DFT results

| Compound | Symmetry | Case | Theory | Remark | Result |
|---|---|---|---|---|---|
| O diffusion along the Σ5 (210)[001] symmetric tilt grain boundary in fcc Rh | - | - | RPBE | the same calculation in r2SCAN missed its lab check | E_m of interstitial O along [001] 0.66 eV; E_m of interstitial O along [1-20] 0.93 eV |
| the gas-phase dissociative ionization e⁻ + Hf(CF3)(OMe)3 → Hf(OMe)3 + CF3⁺ + 2 e⁻ | - | - | PBE0-D3(BJ)//ωB97X-D3(BJ) | not checked against measurements | E_th (thermochemical, 0 K) 12.42 eV |
| reaction Ti(C6H6)* → Ti* + C6H6* on Si-terminated C54-TiSi2(111) | - | - | optB88-vdW//rev-vdW-DF2 | the same calculation in rev-vdW-DF2 missed its lab check; only an estimate, as no saddle converged | barrier height from the adsorbed reactant to the transition state 1.41 eV |
| GaAs | - | oxygen replacing arsenic, charge -1, O relaxed off the site | r²SCAN | rough, as a distortion around the defect is nearly unstable | longitudinal force constant between O and each of the 2 nearest Ga atoms neighboring it or its starting site 6.9 eV/Å²; O–Ga stretching force constant for the 3rd nearest Ga among the neighbors of O and of its initial site 3.7 eV/Å²; O–Ga bond-stretching force constant (4th closest Ga atom among the neighbours of O and of its original site) 0.2 eV/Å² |
| one strontium atom on an unsupported 1T-phase SnS2 monolayer with one sulfur vacancy on the upper side | - | - | r²SCAN+rVV10 | this method missed its lab check | E_sheet + E_free atom − E_sheet+atom at the most stable site 5.27 eV; relative energy of the deepest site (zero: Sr atom in its bulk) -3.29 eV; energy of the most strongly bound site measured from the adatom state on the pristine sheet -1.28 eV |
| Si | Fd-3m, #227 | in biaxial tension in (110), equal strains in the plane, free along its normal | r²SCAN | - | ΔV/V_0 at 0.8% biaxial strain 1.2 %; ΔV/V_0 at 2% biaxial strain 3.1 %; ΔV/V_0 at 4% biaxial strain 6.5 %; ΔV/V_0 at 6% biaxial strain 10.1 %; ΔV/V_0 at 8% biaxial strain 13.8 %; ΔV/V_0 at 10% biaxial strain 17.7 % |
| an isolated pair of neutral P and La atoms | - | lowest electronic state found, relative to the separate atoms | scalar-relativistic MP2 | not checked against measurements | interaction energy ΔE_int at 1.1 Å 108.3 eV; interaction energy ΔE_int at 1.2 Å 73.21 eV; interaction energy ΔE_int at 1.3 Å 48.60 eV; interaction energy ΔE_int at 1.4 Å 31.28 eV; interaction energy ΔE_int at 1.5 Å 19.44 eV; interaction energy ΔE_int at 1.8 Å 2.197 eV |
| interstitial H in amorphous In-Zn oxide (In:Zn = 1:2) | - | 156-atom sample no. 4 | r²SCAN + transition-state theory | a learned potential made the glass; the activation energy is too high, to judge by measurements | activation energy of the defect's diffusivity at charge +1, 100 to 400 °C 1.11 eV; log10 D_0 (cm²/s), q = +1, 100–400 °C -1.6 |